{"compound": "Mg3IrGa3Ge2", "space_group": "P31m, #157", "system": "antimony replacing germanium (Sb_Ge), 1 in every 6 substituted", "method": "vdW-DF2", "remark": "doubtful: it includes the strain energy of another functional's geometry", "substitution energy [eV]": -0.01}
{"compound": "CuAg3Sb4", "space_group": "Cm, #8", "method": "DFT-HSE06", "remark": "doubtful: it includes the strain energy of another functional's geometry", "energy of mixing from AgSb and CuSb in the Cmcm structure [meV/atom]": 12.24}
{"compound": "K2Ni3Se4", "space_group": "Fddd, #70", "system": "(010) facet, film thickness 10.4 Å", "method": "DFT-r2SCAN", "mean distance to the nearest neighbour [Å]": 2.503, "distance between the film's outermost nuclei [Å]": 8.807, "shortest distance between two atoms [Å]": 2.159}
{"compound": "MnAl6Si2", "space_group": "P-62m, #189", "system": "(10-10) facet, film thickness 17.7 Å", "method": "DFT (LDA)", "work function [eV]": 3.91}
{"compound": "SrTe2", "space_group": "Pnma, #62", "system": "neutral vacant tellurium site (Va_Te) (8-fold site), supercell of 24 atoms, under strontium-rich conditions", "method": "DFT-r2SCAN", "remark": "doubtful: the cells may differ in a second way, such as a distortion that only some of them made, so their differences needn't come from the stated change", "formation energy [eV]": -1.23}
{"compound": "Ti2Pt2In", "system": "slab model of the (100) surface, about 7 Å thick, orientation given in the ordered crystal's axes, with gold in place of the outermost platinum", "method": "DFT (LDA)", "work function [eV]": 4.60}
{"compound": "PtAg4Cu3", "space_group": "Pmmm", "method": "SevenNet-0 (machine-learned potential)", "shear modulus (Hill average) [GPa]": 27.46, "Young's modulus (Hill average) [GPa]": 75.87, "highest zone-centre vibration of the computed cell [cm⁻¹]": 183.6, "Poisson's ratio (Hill average)": 0.382, "longitudinal speed of sound in a polycrystal [km/s]": 3.616, "transverse speed of sound in a polycrystal [km/s]": 1.582}
{"compound": "MgHf2C", "space_group": "R3m", "system": "(11-20) surface, 8.1 Å film", "method": "DFT-HSE06", "theoretical band gap [eV]": 0.00}
{"compound": "Mg2AgInS4", "space_group": "Cm, #8", "method": "PET-MAD-S 1.6 (machine-learned potential)", "formation energy [eV/atom]": -1.11}
{"compound": "Ta3Co6AsP5", "space_group": "P31c, #159", "system": "two widely spaced dopants", "method": "DFT-r2SCAN", "density of states within about 0.4 eV of the Fermi level [states/eV per atom]": 0.554, "interaction energy of the pair (negative for attraction) [eV]": -0.035}
{"compound": "Sc8C2N3", "space_group": "C2/m, #12", "method": "DFT-PBEsol", "bulk modulus [GPa]": 124}
{"compound": "Co2PtPd", "space_group": "P4/nmm, #129", "method": "DFT-PBEsol", "net magnetic moment [μB/atom]": 1.08}
{"compound": "GdRhSi", "space_group": "Pnma, #62", "system": "(110) facet, film thickness 7.3 Å", "method": "HISS", "theoretical band gap [eV]": 0.00}
{"compound": "HfMnIr2", "space_group": "Fm-3m, #225", "system": "rhodium replacing iridium (Rh_Ir), 1 in every 16 substituted", "method": "DFT-r2SCAN", "density of states within about 0.4 eV of the Fermi level [states/eV per atom]": 0.260, "spin polarisation near the Fermi level [%]": 41.67, "net spin moment of the cell [μB]": 40.05, "largest spin moment on one atom [μB]": 4.156}
{"compound": "CoSeS", "space_group": "P213", "system": "(001) surface, 5.6 Å film", "method": "DFT-r2SCAN", "surface energy [J/m2]": 0.13}
{"compound": "CoC6N6H8O2", "space_group": "C2/m, #12", "method": "HSEsol", "theoretical widest gap near the Fermi level [eV]": 3.982, "theoretical gap between filled and empty levels [eV]": 3.982, "largest spin moment on one atom [μB]": 2.705}